Crystal & Space group & Functional & Remark & Energy relative to the P2/c order [meV/atom] \\
\hline
ZnWO4 & Pnc2 & DFT (PBEsol) & - & 60.54 \\
InNbO4 & Cc & BEEF-vdW & doubtful: it includes the strain energy of another functional's geometry & 53.62 \\
In4HgTe3 & Cmmm & DFT (PBEsol) & doubtful & 7.331 \\
GaTaO4 & Pnc2 & AM05 & doubtful: it includes the strain energy of another functional's geometry & 23.61 \\
Nb2AlGa & C2/c & OFR2 & doubtful: it includes the strain energy of another functional's geometry & 1.166 \\
Sn3GeTe4 & Fmmm & PET-OMat-S (machine-learned potential) & - & 8.814 \\
Pd4In3Sn3 & P-1 & r²SCAN+D3(BJ) & doubtful: it includes the strain energy of another functional's geometry & 1.092 \\
ZnWSe4 & Pnc2 & PET-OMAD-S (machine-learned potential) & - & -1.102 \\
VTaS4 & P21212 & hybrid DFT (HSE06) & doubtful: it includes the strain energy of another functional's geometry & 2.799 \\
ScTaO4 & P2_12_12 & hybrid DFT (HSE06) & - & 43.42 \\